At the r2SCAN+rVV10 level, NaSrPS₄ in P2₁/m, #11 shows a mean atoms-in-molecules (AIM) basin volume for Na of 10.6 Å^3, a mean atoms-in-molecules (AIM) basin volume for Sr of 18.5 Å^3, a mean atoms-in-molecules (AIM) basin volume for P of 9.9 Å^3 and a mean atoms-in-molecules (AIM) basin volume for S of 32.4 Å^3.
According to r²SCAN, Mg2Al3MoS8 in R-3m has a mean atoms-in-molecules (AIM) basin volume for Mg of 6.4 Å^3, a mean atoms-in-molecules (AIM) basin volume for Al of 4.8 Å^3, a mean atoms-in-molecules (AIM) basin volume for Mo of 14.5 Å^3 and a mean atoms-in-molecules (AIM) basin volume for S of 28.5 Å^3.
At the r²SCAN level, Sr₃SnRuO₇ in I4mm, #107 shows a mean atoms-in-molecules (AIM) basin volume for Sr of 16.6 Å^3, a mean atoms-in-molecules (AIM) basin volume for Sn of 8.9 Å^3, a mean atoms-in-molecules (AIM) basin volume for Ru of 10.4 Å^3 and a mean atoms-in-molecules (AIM) basin volume for O of 13.6 Å^3.
At the r²SCAN level, La₂MgIr₅B₂ in P4/mbm, #127 shows a mean atoms-in-molecules (AIM) basin volume for La of 17.1 Å^3, a mean atoms-in-molecules (AIM) basin volume for Mg of 5.7 Å^3, a mean atoms-in-molecules (AIM) basin volume for Ir of 20.9 Å^3 and a mean atoms-in-molecules (AIM) basin volume for B of 7.0 Å^3.
According to r2SCAN+rVV10, C8H17N3O4S2 in P21 has a mean atoms-in-molecules (AIM) basin volume for C of 9.9 Å^3, a mean atoms-in-molecules (AIM) basin volume for H of 6.1 Å^3, a mean atoms-in-molecules (AIM) basin volume for O of 18.0 Å^3, a mean atoms-in-molecules (AIM) basin volume for N of 12.6 Å^3 and a mean atoms-in-molecules (AIM) basin volume for S of 5.4 Å^3.
At the r²SCAN level, MgSnO3 in I4/mcm shows a mean atoms-in-molecules (AIM) basin volume for Mg of 6.2 Å^3, a mean atoms-in-molecules (AIM) basin volume for Sn of 9.2 Å^3 and a mean atoms-in-molecules (AIM) basin volume for O of 14.5 Å^3.
At the r²SCAN level, CaMgNbO4F in C2/c shows a mean atoms-in-molecules (AIM) basin volume for Ca of 12.6 Å^3, a mean atoms-in-molecules (AIM) basin volume for Mg of 4.5 Å^3, a mean atoms-in-molecules (AIM) basin volume for Nb of 11.1 Å^3, a mean atoms-in-molecules (AIM) basin volume for O of 16.1 Å^3 and a mean atoms-in-molecules (AIM) basin volume for F of 13.5 Å^3.
According to r²SCAN, Ho₂Ni₂In in Cmmm, #65 has a mean atoms-in-molecules (AIM) basin volume for Ho of 16.8 Å^3, a mean atoms-in-molecules (AIM) basin volume for Ni of 17.8 Å^3 and a mean atoms-in-molecules (AIM) basin volume for In of 29.7 Å^3.
According to r2SCAN+rVV10, SrAg8Te6 in R-3 has a mean atoms-in-molecules (AIM) basin volume for Ag of 20.0 Å^3, a mean atoms-in-molecules (AIM) basin volume for Sr of 19.6 Å^3 and a mean atoms-in-molecules (AIM) basin volume for Te of 36.5 Å^3.
According to r²SCAN, Sr₂MgCu₃Ga₄ in P4̄m2, #115 has a mean atoms-in-molecules (AIM) basin volume for Sr of 18.8 Å^3, a mean atoms-in-molecules (AIM) basin volume for Mg of 7.4 Å^3, a mean atoms-in-molecules (AIM) basin volume for Cu of 19.8 Å^3 and a mean atoms-in-molecules (AIM) basin volume for Ga of 23.5 Å^3.
According to r2SCAN+rVV10, C₁₅H₁₈N₂O₂S in P1̄, #2 has a mean atoms-in-molecules (AIM) basin volume for C of 9.2 Å^3, a mean atoms-in-molecules (AIM) basin volume for H of 6.2 Å^3, a mean atoms-in-molecules (AIM) basin volume for O of 15.2 Å^3, a mean atoms-in-molecules (AIM) basin volume for N of 13.5 Å^3 and a mean atoms-in-molecules (AIM) basin volume for S of 31.4 Å^3.
At the r²SCAN level, K₂SnSi₃O₉ in R3, #146 shows a mean atoms-in-molecules (AIM) basin volume for K of 20.7 Å^3, a mean atoms-in-molecules (AIM) basin volume for Sn of 9.6 Å^3, a mean atoms-in-molecules (AIM) basin volume for Si of 2.8 Å^3 and a mean atoms-in-molecules (AIM) basin volume for O of 17.1 Å^3.
At the r²SCAN level, Mg₂ZnMoO₆ in R3, #146 shows a mean atoms-in-molecules (AIM) basin volume for Mg of 4.7 Å^3, a mean atoms-in-molecules (AIM) basin volume for Zn of 10.6 Å^3, a mean atoms-in-molecules (AIM) basin volume for Mo of 8.7 Å^3 and a mean atoms-in-molecules (AIM) basin volume for O of 13.4 Å^3.
According to r2SCAN+rVV10, C₁₈H₁₀Cl₈CuF₄N₂S₂ in P1̄, #2 has a mean atoms-in-molecules (AIM) basin volume for N of 12.1 Å^3, a mean atoms-in-molecules (AIM) basin volume for H of 6.0 Å^3, a mean atoms-in-molecules (AIM) basin volume for Cu of 12.6 Å^3, a mean atoms-in-molecules (AIM) basin volume for C of 9.6 Å^3, a mean atoms-in-molecules (AIM) basin volume for S of 24.0 Å^3 and a mean atoms-in-molecules (AIM) basin volume for Cl of 29.9 Å^3.
According to r2SCAN+rVV10, Hg₄CdTe₅ in P3m1, #156 has a mean atoms-in-molecules (AIM) basin volume for Hg of 29.8 Å^3, a mean atoms-in-molecules (AIM) basin volume for Cd of 24.6 Å^3 and a mean atoms-in-molecules (AIM) basin volume for Te of 40.5 Å^3.
At the r²SCAN level, TiNbMoZn in P4mm, #99 shows a mean atoms-in-molecules (AIM) basin volume for Ti of 11.0 Å^3, a mean atoms-in-molecules (AIM) basin volume for Nb of 16.0 Å^3, a mean atoms-in-molecules (AIM) basin volume for Mo of 19.6 Å^3 and a mean atoms-in-molecules (AIM) basin volume for Zn of 17.3 Å^3.
At the r²SCAN level, La₆AuGa in I4/mmm, #139 shows a mean atoms-in-molecules (AIM) basin volume for La of 30.9 Å^3, a mean atoms-in-molecules (AIM) basin volume for Au of 33.3 Å^3 and a mean atoms-in-molecules (AIM) basin volume for Ga of 28.6 Å^3.
At the r²SCAN level, CuZnAl in Pnma, #62 shows a mean atoms-in-molecules (AIM) basin volume for Cu of 17.0 Å^3, a mean atoms-in-molecules (AIM) basin volume for Zn of 17.1 Å^3 and a mean atoms-in-molecules (AIM) basin volume for Al of 10.8 Å^3.
At the r²SCAN level, YSc2Pd9 in P4/mmm shows a mean atoms-in-molecules (AIM) basin volume for Y of 13.1 Å^3, a mean atoms-in-molecules (AIM) basin volume for Sc of 9.9 Å^3 and a mean atoms-in-molecules (AIM) basin volume for Pd of 17.9 Å^3.
At the r2SCAN+U level, Rb₃HgNi₂F₉ in P3̄m1, #164 shows a mean atoms-in-molecules (AIM) basin volume for Rb of 22.9 Å^3, a mean atoms-in-molecules (AIM) basin volume for Hg of 16.9 Å^3, a mean atoms-in-molecules (AIM) basin volume for Ni of 8.8 Å^3 and a mean atoms-in-molecules (AIM) basin volume for F of 13.6 Å^3.
At the r²SCAN level, disodium acetylide (Na₂C₂) in I4₁/acd, #142 shows a mean atoms-in-molecules (AIM) basin volume for Na of 10.0 Å^3 and a mean atoms-in-molecules (AIM) basin volume for C of 24.9 Å^3.
According to r²SCAN, NbPt₄Zn₃ in P4/mmm, #123 has a mean atoms-in-molecules (AIM) basin volume for Nb of 12.9 Å^3, a mean atoms-in-molecules (AIM) basin volume for Pt of 18.4 Å^3 and a mean atoms-in-molecules (AIM) basin volume for Zn of 10.2 Å^3.
At the r²SCAN level, CaAg₂Ge₂ in P4/nmm, #129 shows a mean atoms-in-molecules (AIM) basin volume for Ca of 14.9 Å^3, a mean atoms-in-molecules (AIM) basin volume for Ag of 22.0 Å^3 and a mean atoms-in-molecules (AIM) basin volume for Ge of 22.3 Å^3.
According to r²SCAN, InAsF₆ in R3̄, #148 has a mean atoms-in-molecules (AIM) basin volume for In of 28.1 Å^3, a mean atoms-in-molecules (AIM) basin volume for As of 5.0 Å^3 and a mean atoms-in-molecules (AIM) basin volume for F of 14.6 Å^3.
According to r²SCAN, Sc₃IrAu₂ in P4/mmm, #123 has a mean atoms-in-molecules (AIM) basin volume for Sc of 10.4 Å^3, a mean atoms-in-molecules (AIM) basin volume for Ir of 25.8 Å^3 and a mean atoms-in-molecules (AIM) basin volume for Au of 26.6 Å^3.
According to r²SCAN, Mg₁₂CuIn₃ in P4/mmm, #123 has a mean atoms-in-molecules (AIM) basin volume for Mg of 11.5 Å^3, a mean atoms-in-molecules (AIM) basin volume for Cu of 39.6 Å^3 and a mean atoms-in-molecules (AIM) basin volume for In of 54.3 Å^3.
According to r²SCAN, Sc₂NiPt₂ in Immm, #71 has a mean atoms-in-molecules (AIM) basin volume for Sc of 10.8 Å^3, a mean atoms-in-molecules (AIM) basin volume for Ni of 15.6 Å^3 and a mean atoms-in-molecules (AIM) basin volume for Pt of 24.7 Å^3.
According to r2SCAN+rVV10, C₁₉H₁₇NS₂ in P1̄, #2 has a mean atoms-in-molecules (AIM) basin volume for C of 10.8 Å^3, a mean atoms-in-molecules (AIM) basin volume for H of 6.5 Å^3, a mean atoms-in-molecules (AIM) basin volume for N of 14.9 Å^3 and a mean atoms-in-molecules (AIM) basin volume for S of 25.9 Å^3.
According to r²SCAN, MnPtZn in P-62m has a mean atoms-in-molecules (AIM) basin volume for Mn of 11.4 Å^3, a mean atoms-in-molecules (AIM) basin volume for Pt of 20.5 Å^3 and a mean atoms-in-molecules (AIM) basin volume for Zn of 12.4 Å^3.
At the r²SCAN level, K₂TiSnO₄ in Pmmn, #59 shows a mean atoms-in-molecules (AIM) basin volume for K of 19.3 Å^3, a mean atoms-in-molecules (AIM) basin volume for Ti of 8.4 Å^3, a mean atoms-in-molecules (AIM) basin volume for Sn of 24.7 Å^3 and a mean atoms-in-molecules (AIM) basin volume for O of 17.5 Å^3.
According to r²SCAN, Sc₄Co₂Ga₅ in P2/m, #10 has a mean atoms-in-molecules (AIM) basin volume for Sc of 11.3 Å^3, a mean atoms-in-molecules (AIM) basin volume for Co of 17.4 Å^3 and a mean atoms-in-molecules (AIM) basin volume for Ga of 21.8 Å^3.
According to r²SCAN, ε-Cu₃Sn in Pmmn, #59 has a mean atoms-in-molecules (AIM) basin volume for Cu of 12.7 Å^3 and a mean atoms-in-molecules (AIM) basin volume for Sn of 18.2 Å^3.